compound; theory; remark; result
single Co adatom on Al(111) with Ga in a quarter of its top layer; transition-state theory on PBEsol with r2SCAN+rVV10's prefactor; "not checked against measurements; a lower route may have been missed; the adatom is metastable, as it's lower once it enters or rearranges the surface; functionals disagree on its spin; the added element's arrangement is assumed; the prefactor is assumed, and may be tenfold off"; "exchange rate per path with a surface atom at 25 °C 9.4e+08 s⁻¹; exchange rate per path with a surface atom at 100 °C 5e+09 s⁻¹; exchange rate per path with a surface atom at 250 °C 3.3e+10 s⁻¹; exchange rate per path with a surface atom at 400 °C 9.6e+10 s⁻¹"
single Mo adatom on Ta(110) with Ir in a quarter of its top layer; transition-state theory on RPBE with r2SCAN+rVV10's prefactor; "not checked against measurements; the added element's arrangement is assumed; the prefactor is assumed, and may be tenfold off"; exchange rate per path with a surface atom at 25 °C 9.9e-08 s⁻¹
a single Mn adatom on Cu(110); transition-state theory on RPBE with r2SCAN+rVV10's prefactor; "the same calculation in r2SCAN+rVV10 missed its lab check on barriers; the prefactor is assumed, and may be tenfold off"; "exchange rate per path with a surface atom at 25 °C 1.3e+09 s⁻¹; exchange rate per path with a surface atom at 100 °C 5.8e+09 s⁻¹; exchange rate per path with a surface atom at 250 °C 3.1e+10 s⁻¹; exchange rate per path with a surface atom at 400 °C 7.7e+10 s⁻¹"
Pt adatom on Mo(100); transition-state theory on r2SCAN+rVV10 with PBEsol's prefactor; "this method missed its lab check on barriers; probably depends on the cell's size; the slab's magnetism may be an artefact; the prefactor is assumed, and may be tenfold off"; "exchange rate per path with a surface atom at 25 °C 5.9e-07 s⁻¹; exchange rate per path with a surface atom at 100 °C 0.0032 s⁻¹; exchange rate per path with a surface atom at 250 °C 57 s⁻¹; exchange rate per path with a surface atom at 400 °C 13000 s⁻¹"
single Ru adatom on one layer of pseudomorphic Cu on Pt(111); transition-state theory on r2SCAN+rVV10; "not checked against measurements; the search for paths was incomplete; the adatom is metastable, as it's lower once it enters or rearranges the surface; it's partly embedded in the top layer; functionals disagree on its spin; the added element's arrangement is assumed; the prefactor is assumed, and may be tenfold off; only a scale, as the barrier is under 3 kT"; "exchange rate per path with a surface atom at 25 °C 3.9e+11 s⁻¹; exchange rate per path with a surface atom at 100 °C 6.1e+11 s⁻¹; exchange rate per path with a surface atom at 250 °C 1e+12 s⁻¹; exchange rate per path with a surface atom at 400 °C 1.4e+12 s⁻¹"